Computed values

dried a-SiO₂ with strained, exposed Si sites and 1.4 free OH/nm², reaction MoCl5 → MoCl4* + Cl* (opening one of the surface's Si-O bonds), lateral cell area 1.45 nm², under 10 Pa of gas
functional: transition-state theory on r2SCAN+rVV10
remark: this method missed its lab check on sticking probabilities; an upper limit; no saddle was found; one patch of a glass that a learned potential made; the slab has a lower form
log10 of the net rate per site in s⁻¹, ignoring competing reactions (150 °C): 4.2
log10 of the net rate per site in s⁻¹, ignoring competing reactions (250 °C): 4.1
log10 of the net rate per site in s⁻¹, ignoring competing reactions (350 °C): 4.1
log10 of the net rate per site in s⁻¹, ignoring competing reactions (450 °C): 4.1

clean (0001) surface of ruthenium, reaction HfCl4 → HfCl3* + Cl* at a full inhibitor layer of trichloro(propyl)silane (bound by Si(nPr)Cl3 → SiC3H7Cl* + 2 Cl*; 1.3 per nm²), less one molecule per cell,, lateral cell area 1.57 nm², under 10 Pa of gas
functional: transition-state theory on rev-vdW-DF2//r2SCAN+rVV10
remark: not checked against measurements; an unconfirmed saddle; the inhibitors move aside, over an unknown barrier; the product can fall back, so it assumes a further step that takes 1 s; with estimated vibrations
log10 of the net rate per site in s⁻¹, ignoring competing reactions (150 °C): -0.2
log10 of the net rate per site in s⁻¹, ignoring competing reactions (250 °C): -0.1
log10 of the net rate per site in s⁻¹, ignoring competing reactions (350 °C): 0.0

clean (110) surface of tungsten, reaction Hf(MeCp)2Me(OMe) → Hf(MeCp)2(OMe)* + Me* (Hf(MeCp)2Me(OMe) = methoxo(methyl)bis(methylcyclopentadienyl)hafnium) at a full inhibitor layer of bis(dimethylamino)dimethylsilane (bound by SiMe2(NMe2)2 → SiC4H12N* + C2H6N*; 1.3 per nm²), lateral cell area 1.48 nm², under 10 Pa of gas
functional: transition-state theory on r2SCAN+rVV10
remark: not checked against measurements; a product has no bond to the surface, and might desorb; an unconfirmed saddle; the inhibitors move aside, over an unknown barrier; the product can fall back, so it assumes a further step that takes 1 s; with estimated vibrations
log10 of the net rate per site in s⁻¹, ignoring competing reactions (150 °C): -22.5
log10 of the net rate per site in s⁻¹, ignoring competing reactions (250 °C): -21.5
log10 of the net rate per site in s⁻¹, ignoring competing reactions (350 °C): -20.8

amorphous HfO2 with 6.7 OH per nm², reaction O-H* + SiMe3(NEt2) → O-SiMe3* + HNEt2 (SiMe3(NEt2) = (diethylamino)trimethylsilane), 1.19 nm² cell, gas at 10 Pa
functional: transition-state theory on optB88-vdW//r2SCAN+rVV10
remark: r2SCAN+rVV10 missed its lab check on sticking probabilities; one patch of a glass that a learned potential made; the saddle covers only part of the step
log10 of the net rate per site in s⁻¹, ignoring competing reactions (150 °C): -0.9
log10 of the net rate per site in s⁻¹, ignoring competing reactions (250 °C): -1.6
log10 of the net rate per site in s⁻¹, ignoring competing reactions (350 °C): -2.0
log10 of the net rate per site in s⁻¹, ignoring competing reactions (450 °C): -2.2

a-Si₃N₄ surface bearing 4.3 NH₂ groups and 4.3 NH groups per nm², reaction N-H* + HfCl4 → N-HfCl3* + HCl at a full inhibitor layer of dichlorodimethylsilane (bound by SiMe2Cl2 + H* → SiC2H6Cl* + HCl; 2.6 per nm²), lateral cell area 1.16 nm², under 10 Pa of gas
functional: transition-state theory on rev-vdW-DF2//r2SCAN+rVV10
remark: not checked against measurements; its edge-sharing tetrahedra may be unusually reactive; one patch of a glass that a learned potential made; the slab has a lower form; with estimated vibrations
log10 of the net rate per site in s⁻¹, ignoring competing reactions (150 °C): -13.1
log10 of the net rate per site in s⁻¹, ignoring competing reactions (250 °C): -11.1
log10 of the net rate per site in s⁻¹, ignoring competing reactions (350 °C): -9.7

bare NiAl(110), reaction [C6H6N]* + Hf(NMe2)4 → NMe2* + [C6H6N]Hf(NMe2)3 (Hf(NMe2)4 = tetrakis(dimethylamido)hafnium) at a full inhibitor layer of aniline (bound by aniline → C6H6N* + ½ H2; 4.3 per nm²), 0.92 nm² cell, gas at 10 Pa
functional: transition-state theory on rev-vdW-DF2//r2SCAN+rVV10
remark: not checked against measurements; an inhibitor lifts off the surface, over an unknown barrier; from a constrained structure, not a true saddle; its electronic state is in doubt; the final products' energy is unknown; with estimated vibrations
log10 of the net rate per site in s⁻¹, ignoring competing reactions (150 °C): -55.2
log10 of the net rate per site in s⁻¹, ignoring competing reactions (250 °C): -45.9
log10 of the net rate per site in s⁻¹, ignoring competing reactions (350 °C): -39.6

a-Al₂O₃ (7.2 OH/nm²), reaction Mo(CO)6 → Mo(CO)5* + CO at a full inhibitor layer of butylamine (bound by BuNH2 + OH* → C4H10N* + H2O; 3.6 per nm²), less one molecule per cell,, lateral cell area 1.11 nm², under 10 Pa of gas
functional: transition-state theory on HSE06-D3(BJ)//r2SCAN+rVV10
remark: not checked against measurements; an unconfirmed saddle; one patch of a glass that a learned potential made; the separated products may be too high; the slab has a lower form; with estimated vibrations
log10 of the net rate per site in s⁻¹, ignoring competing reactions (150 °C): -6.1
log10 of the net rate per site in s⁻¹, ignoring competing reactions (250 °C): -4.9
log10 of the net rate per site in s⁻¹, ignoring competing reactions (350 °C): -4.1

clean (111) surface of platinum, reaction [C2H3O2]* + MoCl5 → Cl* + [C2H3O2]MoCl4* at a full inhibitor layer of acetic acid (bound by AcOH → C2H3O2* + ½ H2; 7.2 per nm²), lateral cell area 1.67 nm², under 10 Pa of gas
functional: transition-state theory on r2SCAN+rVV10
remark: not checked against measurements; a product has no bond to the surface, and might desorb; an unconfirmed saddle; each molecule is taken to wait as the bound ion; the adsorbed precursor is ionized, so this holds only at about one per cell; with estimated vibrations
log10 of the net rate per site in s⁻¹, ignoring competing reactions (250 °C): -16.5
log10 of the net rate per site in s⁻¹, ignoring competing reactions (400 °C): -12.5
log10 of the net rate per site in s⁻¹, ignoring competing reactions (550 °C): -10.4

clean (110) surface of molybdenum, reaction MoCl5 → MoCl4* + Cl* at a full inhibitor layer of 1-hexene (bound by BuCHCH2 → C6H11* + ½ H2; 0.7 per nm²), lateral cell area 1.54 nm², under 10 Pa of gas
functional: transition-state theory on optB88-vdW//r2SCAN+rVV10
remark: not checked against measurements; an upper limit; other bonds change too; with estimated vibrations
log10 of the net rate per site in s⁻¹, ignoring competing reactions (250 °C): 4.1
log10 of the net rate per site in s⁻¹, ignoring competing reactions (400 °C): 4.1
log10 of the net rate per site in s⁻¹, ignoring competing reactions (550 °C): 4.0

clean (0001) surface of cobalt, reaction Hf(NMe2)4 → Hf(NMe2)3* + NMe2* (Hf(NMe2)4 = tetrakis(dimethylamido)hafnium) at a full inhibitor layer of (dimethylamino)trimethylsilane (bound by SiMe3(NMe2) → SiC5H14N* + ½ H2; 2.0 per nm²), less one molecule per cell,, lateral cell area 1.47 nm², under 10 Pa of gas
functional: transition-state theory on r2SCAN+rVV10
remark: not checked against measurements; an unconfirmed saddle; the inhibitors move aside, over an unknown barrier; the product can fall back, so it assumes a further step that takes 1 s; with estimated vibrations
log10 of the net rate per site in s⁻¹, ignoring competing reactions (150 °C): 3.2
log10 of the net rate per site in s⁻¹, ignoring competing reactions (250 °C): -0.9
log10 of the net rate per site in s⁻¹, ignoring competing reactions (350 °C): -3.7

pristine C54-TiSi₂(001), reaction MoO2Cl2 → MoOCl2* + O* at a full inhibitor layer of ethanol (bound by EtOH → C2H5O* + H*; 5.1 per nm²), lateral cell area 1.57 nm², under 10 Pa of gas
functional: transition-state theory on optB88-vdW//r2SCAN+rVV10
remark: not checked against measurements; from a constrained structure, not a true saddle; the inhibitors move aside, over an unknown barrier; the product can fall back, so it assumes a further step that takes 1 s; the slab has a lower form; the top may be a constrained point on the way into the layer; with estimated vibrations
log10 of the net rate per site in s⁻¹, ignoring competing reactions (250 °C): 0.4
log10 of the net rate per site in s⁻¹, ignoring competing reactions (400 °C): -2.5
log10 of the net rate per site in s⁻¹, ignoring competing reactions (550 °C): -4.5

Si(100)-2×1:H, with a single H on every dimer atom, reaction Si-H* + HfCl4 → Si-Cl* + HfHCl3 at a full inhibitor layer of butylphosphonic acid (bound by BuPO3H2 + H* → PC4H10O3* + H2; 5.1 per nm²), lateral cell area 1.18 nm², under 10 Pa of gas
functional: transition-state theory on optB88-vdW//r2SCAN+rVV10
remark: not checked against measurements; no saddle was found; the products lie above the transition state; with estimated vibrations
log10 of the net rate per site in s⁻¹, ignoring competing reactions (150 °C): -23.5
log10 of the net rate per site in s⁻¹, ignoring competing reactions (250 °C): -18.1
log10 of the net rate per site in s⁻¹, ignoring competing reactions (350 °C): -14.4

clean (111) surface of copper, reaction Hf(NEtMe)4 → Hf(NEtMe)3* + NEtMe* (Hf(NEtMe)4 = tetrakis(ethylmethylamido)hafnium) at a full inhibitor layer of pyridine (bound by pyridine → C5H4N* + ½ H2; 4.7 per nm²), less one molecule per cell,, lateral cell area 1.48 nm², under 10 Pa of gas
functional: transition-state theory on rev-vdW-DF2//r2SCAN+rVV10
remark: not checked against measurements; from a constrained structure, not a true saddle; the final products' energy is unknown; with estimated vibrations
log10 of the net rate per site in s⁻¹, ignoring competing reactions (150 °C): -33.7
log10 of the net rate per site in s⁻¹, ignoring competing reactions (250 °C): -28.4
log10 of the net rate per site in s⁻¹, ignoring competing reactions (350 °C): -24.7

bare TiN(100), reaction [C5H7O2]* + MoF6 → F* + [C5H7O2]MoF5* at a full inhibitor layer of acetylacetone (enol) (bound by Hacac → C5H7O2* + ½ H2; 3.4 per nm²), 1.78 nm² cell, gas at 10 Pa
functional: transition-state theory on r2SCAN+rVV10
remark: not checked against measurements; each molecule is taken to wait as the bound ion; from a constrained structure, not a true saddle; its electronic state is in doubt; the adsorbed precursor is ionized, so this holds only at about one per cell; the final products' energy is unknown; with estimated vibrations
log10 of the net rate per site in s⁻¹, ignoring competing reactions (250 °C): -16.0
log10 of the net rate per site in s⁻¹, ignoring competing reactions (400 °C): -9.8
log10 of the net rate per site in s⁻¹, ignoring competing reactions (550 °C): -5.9

Cu₂O(100) slab with 5.6 bridge-bonded OH per nm² (native Cu oxide model), reaction C6H11O* + H2 → C6H12O + H* at a full inhibitor layer of 3-hexyne (bound by hexyne + H* → C6H11*; 2.8 per nm²), lateral cell area 1.43 nm², under 10 Pa of gas
functional: transition-state theory on r2SCAN+rVV10
remark: this method missed its lab check on layers' densities and losses; an unconfirmed saddle; with estimated vibrations
log10 of the net rate per site in s⁻¹, ignoring competing reactions (150 °C): -8.3
log10 of the net rate per site in s⁻¹, ignoring competing reactions (250 °C): -6.1
log10 of the net rate per site in s⁻¹, ignoring competing reactions (350 °C): -4.6
log10 of the net rate per site in s⁻¹, ignoring competing reactions (450 °C): -3.5

a-Ta₂O₅ (4.7 OH/nm²), reaction Ru(tmm)(CO)3 → Ru(tmm)(CO)2* + CO (Ru(tmm)(CO)3 = tricarbonyl(trimethylenemethane)ruthenium) at a full inhibitor layer of bis(dimethylamino)dimethylsilane (bound by SiMe2(NMe2)2 + H* → SiC4H12N* + C2H7N; 3.1 per nm²), less one molecule per cell,, lateral cell area 1.27 nm², under 10 Pa of gas
functional: transition-state theory on ωB97M-V//r2SCAN+rVV10
remark: not checked against measurements; one patch of a glass that a learned potential made; other bonds change too; the slab has a lower form; with estimated vibrations
log10 of the net rate per site in s⁻¹, ignoring competing reactions (150 °C): -13.9
log10 of the net rate per site in s⁻¹, ignoring competing reactions (250 °C): -11.5
log10 of the net rate per site in s⁻¹, ignoring competing reactions (350 °C): -9.7

a-TiO₂ (4.1 OH/nm²), reaction O-H* + MoO2Cl2 → O-MoO2Cl* + HCl at a full inhibitor layer of butanethiol (bound by BuSH + OH* → C4H9S* + H2O; 2.7 per nm²), lateral cell area 1.46 nm², under 10 Pa of gas
functional: transition-state theory on rev-vdW-DF2//r2SCAN+rVV10
remark: not checked against measurements; an unconfirmed saddle; one patch of a glass that a learned potential made; other bonds change too; the separated products may be too high; with estimated vibrations
log10 of the net rate per site in s⁻¹, ignoring competing reactions (250 °C): 3.6
log10 of the net rate per site in s⁻¹, ignoring competing reactions (400 °C): 2.7
log10 of the net rate per site in s⁻¹, ignoring competing reactions (550 °C): 2.1

Si₀.₅Ge₀.₅(100)(2×1) at 1 ML H coverage (one H on each dimer atom), reaction Ge-H* + SiH3Me → Ge-SiH2Me* + H2 (SiH3Me = methylsilane), lateral cell area 1.22 nm², under 10 Pa of gas
functional: transition-state theory on rev-vdW-DF2//r2SCAN+rVV10
remark: this method missed its lab check on sticking probabilities; one random arrangement of the alloy
log10 of the net rate per site in s⁻¹, ignoring competing reactions (150 °C): -16.8
log10 of the net rate per site in s⁻¹, ignoring competing reactions (250 °C): -13.2
log10 of the net rate per site in s⁻¹, ignoring competing reactions (350 °C): -10.8
log10 of the net rate per site in s⁻¹, ignoring competing reactions (450 °C): -9.0

hydroxylated monoclinic ZrO2(-111), with 4.5 bridging OH per nm², reaction Hf(MeCp)2Me(OMe) → Hf(MeCp)2(OMe)* + Me* (Hf(MeCp)2Me(OMe) = methoxo(methyl)bis(methylcyclopentadienyl)hafnium), 1.33 nm² cell, gas at 10 Pa
functional: transition-state theory on HSE06-D3(BJ)//r2SCAN+rVV10
remark: r2SCAN+rVV10 missed its lab check on sticking probabilities; includes a rearrangement of the surface; the product can fall back, so it assumes a further step that takes 1 s; with estimated vibrations
log10 of the net rate per site in s⁻¹, ignoring competing reactions (150 °C): 0.0
log10 of the net rate per site in s⁻¹, ignoring competing reactions (250 °C): -0.4
log10 of the net rate per site in s⁻¹, ignoring competing reactions (350 °C): -3.0
log10 of the net rate per site in s⁻¹, ignoring competing reactions (450 °C): -4.9